DFT results

| Crystal | System | Theory | Remark | Energy change on moving the solute from a substitutional site in bulk Ru to the segregation site [eV] |
|---|---|---|---|---|
| Ta solute at the (112̄4)[11̄00] symmetrical tilt grain boundary in hcp Ru | substitutional at the most open Ru site, one solute per 0.65 nm² | r²SCAN | this method missed its lab check | -0.42 |